Simulation summary

formula  space group  functional  remark  result
RhMgF6  #148  r2SCAN  -  me* 7.80 mₑ
MnRbSbI6  #149  r2SCAN+U+rVV10  -  electron DOS mass mde 2.0 mₑ; effective density of states in the conduction band at 300 K 7.3e+19 cm⁻³; energy of the next same-spin conduction band above the lowest conduction band 0.01 eV; mh* 9.5 mₑ; hole DOS effective mass 11 mₑ; effective density of states for holes at T = 300 K 9.4e+20 cm⁻³
KCO2N6  #2  r2SCAN  -  electron effective mass me* at 2° to [110] 2.0 mₑ; electron effective mass me* at 18° to [1−10] 3.4 mₑ; me* at 6° from the ab-plane normal 18 mₑ
SmTbNBr3  C2/m  r2SCAN+rVV10  4f levels left out  calculated smallest direct gap 2.57 eV
MgCuKSe2  #13  r2SCAN+rVV10  -  abs(CQ) for Cu 52.6 MHz; highest pure quadrupole resonance frequency of copper 27.0 MHz; Mg-site Vzz 0.83 ×10²¹ V/m²; Mg quadrupolar asymmetry parameter ηQ 0.08; abs(CQ) for Mg 3.98 MHz; highest pure quadrupole resonance frequency of magnesium 1.19 MHz
IrInO4  #109  r2SCAN  -  density of states at the Fermi energy including spin-orbit interaction 0.08 per eV per atom
La2NiRhO6  C2/m  r2SCAN+U  -  E_form -2.50 eV per atom
V4WIr5  P4/mmm  r2SCAN  -  density of states at the Fermi energy including spin-orbit interaction 0.85 per eV per atom; cohesive energy Ec including the spin-orbit interaction 6.31 eV per atom